[transition-state theory on ωB97M-V//r2SCAN+rVV10] OH-terminated amorphous HfO2 (6.7 OH nm⁻²), reaction [C11H19O2]* + HfCp(NMe2)3 → NMe2* + [C11H19O2]Hf(C5H5)(NMe2)2* (HfCp(NMe2)3 = (cyclopentadienyl)tris(dimethylamido)hafnium) at a full inhibitor layer of 2,2,6,6-tetramethyl-3,5-heptanedione (enol) (bound by Hthd + OH* → C11H19O2* + H2O; 1.7 per nm²), less one molecule per cell,, 1.19 nm² cell, gas at 10 Pa (remark: not checked against measurements; from a constrained structure, not a true saddle; one patch of a glass that a learned potential made; with estimated vibrations): log10 of the rate constant of the reaction from the adsorbed state in s⁻¹ (250 °C) = -14.5
[PBEsol ΔSCF on r2SCAN+rVV10 geometries] bare β-Si3N4(0001), Cl atom (bonded to Si, and to Si of the surface; Cl-Si 2.20 Å, Cl-surface Si 2.26 Å; one of 2 alike) of intact adsorbed SiCl4, coverage 0.67 per nm² (remark: not checked against measurements; the surface is metastable, as it has a lower form; at best metastable, as a reacted form is lower): core-level Cl 2p3/2 binding-energy shift (relative to Cl bonded to Si in gaseous SiCl4) = -0.15 eV
[LAK on r2SCAN geometries] amorphous phase of In-Ga-Zn-O with 4:1:1 cation stoichiometry, In atom (bonded to 5 O at 2.07 to 2.33 Å), defect-free, quenched sample 2 (remark: such values missed their lab check, which had only other elements; a learned potential made the glass): quadrupole coupling C_Q of ¹¹⁵In = -273 MHz
[HSE06 (relaxed in HSE06)] oxygen vacancy (V_O) in amorphous indium gallium oxide with In:Ga = 2:1, 180-atom sample no. 7, Fermi level at the conduction band minimum, against ½O2 (remark: a learned potential made the glass; not checked against measurements): formation energy at the most stable site (charge +2) = 1.45 eV, formation energy at the most stable site (charge 0) = 2.42 eV
[r2SCAN+rVV10] Si28B6P4O75 glass (a borophosphosilicate with Si, B and P in the atomic proportions 14:3:2), reaction B-O + HF → B-F + H-O of one molecule with one B-O bond, at one 1.35 Å bond picked as typical, with the attacked B bonded to 3 O, and the leaving O to 1 B and 1 Si at an angle of 142° to the bond (remark: not checked against measurements; the glass is a bond-switching model): energy of the molecule beside the bond before it reacts (relative to the free gas and the empty glass) = -0.46 eV
[rev-vdW-DF2//r2SCAN+rVV10] initially clean Ge(100)-p(2×2) with buckled dimers after adsorption of 1.6 HBr molecules per nm², 1.28 nm² cell (remark: r2SCAN+rVV10 missed its lab check on level shifts): shift of the vacuum level from the unmodified surface (against the potential deep in the slab) = 0.45 eV
[r2SCAN+rVV10] polar orthorhombic (Pca21) ZrO2 with Co on 3.12% of the cation sites and compensating vacancies on 1.56% of the O sites, stress-free, one quasi-random Zr31CoO63 cell, uniform polarization reversal with the polar and spacer layers swapping roles: volume per cation site (at the transition state) = 33.94 Å³, computed band gap (at the transition state) = 2.2 eV
[transition-state theory on rev-vdW-DF2//r2SCAN+rVV10] bare TiN(100) surface, reaction MoCl5 → MoCl4* + Cl* at a full inhibitor layer of benzenethiol (bound by PhSH → C6H5S* + ½ H2; 2.8 per nm²), less one molecule per cell,, 1.78 nm² cell, gas at 10 Pa (remark: not checked against measurements; an unconfirmed saddle; the inhibitors move aside, over an unknown barrier; the product can fall back, so it assumes a further step that takes 1 s; with estimated vibrations): log10 of the net rate per site in s⁻¹, ignoring competing reactions (250 °C) = -6.6, log10 of the net rate per site in s⁻¹, ignoring competing reactions (400 °C) = -5.0, log10 of the net rate per site in s⁻¹, ignoring competing reactions (550 °C) = -4.0
[r2SCAN-D4//ωB97X-D3(BJ)] gas-phase dissociation TaCl5(SMe2) → TaCl4(SMe2) + Cl (remark: not checked against measurements): bond dissociation energy at 0 K = 3.77 eV
[r2SCAN] ordered Hf0.5Zr0.5O2 [Pc], C_O–V_O, polar orthorhombic phase, Hf and Zr in alternate (001) planes, charge +2, on the O site with 2 Hf at 2.04 to 2.14 Å and 1 Zr at 2.17 Å and the O site with 2 Zr at 2.03 to 2.16 Å and 1 Hf at 2.13 Å: Bader charge of Hf (one atom 1.8 Å from the defect's centre) = 2.49 e, Bader charge of O (one atom 2.0 Å from the defect's centre) = -1.18 e, Bader charge of Zr (one atom 2.4 Å from the defect's centre) = 2.48 e, Bader charge of O (one atom 2.4 Å from the defect's centre) = -1.33 e, Bader charge of Hf (one atom 2.7 Å from the defect's centre) = 2.55 e, Bader charge of O (one atom 3.1 Å from the defect's centre) = -1.33 e
[rev-vdW-DF2] BCl3/(2×1)-O/W(110) with half a monolayer of threefold-site O, coverage 0.88 per nm², intact (remark: not checked against measurements; at best metastable, as a reacted form is lower in r2SCAN+rVV10): adsorption energy (negative if bound) = -0.84 eV
[LAK] beta1-Mg3In, r2SCAN structure: product ρλ of resistivity and mean free path (constant mean free path, along a) = 12.5 ×10⁻¹⁶ Ω m², product ρλ of resistivity and mean free path (constant mean free path, along c) = 12.3 ×10⁻¹⁶ Ω m², product ρλ of resistivity and mean free path (constant mean free path, from the conductivity's mean over directions) = 12.5 ×10⁻¹⁶ Ω m²
[ωB97M-V/SMD//B3LYP-D4 with no outer waters] aqueous conversion of [Co(C2H4NO2)(H2O)4]⁺ (octahedral, quartet, ligand bound by 1 O on N and 1 carbonyl O, protonated at amide N) to [Co(C2H4NO2)(H2O)3]⁺ (trigonal bipyramidal, quartet, ligand bound by 1 O on N and 1 carbonyl O, protonated at amide N), balanced by liquid water; ligand, in any protonation state: acetohydroxamate (remark: not checked against measurements): standard Gibbs energy change at 25 °C = 11.1 kJ/mol
[r2SCAN+rVV10] Al-doped, O-deficient tetragonal HfO2 (P42/nmc) with Al on 12.5% of cation sites and compensating vacancies on 3.12% of O sites, stress-free, one quasi-random Hf28Al4O62 cell (remark: the tetragonal cell is distorted, and is tetragonal only on average): effective coordination number of Al = 4.4, mean bond length of Al = 1.823 Å, effective coordination number of Hf = 6.5, mean bond length of Hf = 2.125 Å, effective coordination number of O = 3.1, mean bond length of O = 2.076 Å
[HSE06 ΔSCF on r2SCAN geometries] low-density amorphous InGaZnO4 (4.75 g/cm³), O atom (of a hydroxyl; neighbours Ga at 1.96 Å (which has 4 O), In at 2.20 Å (6 O), In at 2.49 Å (6 O); H at 0.982 Å; 0.98 Å from the defect) at interstitial H (charge +1; as a hydroxyl; nearest metals Zn at 2.4 Å, Ga at 2.5 Å, Ga at 2.6 Å, In at 2.8 Å and In at 3.0 Å) (remark: a learned potential made the glass; includes a lasting rearrangement of the glass; without the cell's charged background, about 0.2 eV higher per unit of positive charge): core-level O 1s binding-energy shift (relative to its element's mean in the defect-free film) = 1.81 eV
[one-shot HSE06 on r2SCAN+rVV10 orbitals and geometries] substrate-free alpha-Al2O3 film (R-3c corundum) with (01-12) orientation and 8 layers of cations, indexed on a 4.8 × 4.8 × 13.0 Å cell, with 3 H2O taken up on each face per 24 Å² cell (remark: not checked against measurements; some molecules are loosely bound and turn easily; sensitive to the arrangement of H; the k-mesh can miss a band edge): electron affinity (from the bulk band edge, mean of both faces) = -1.04 eV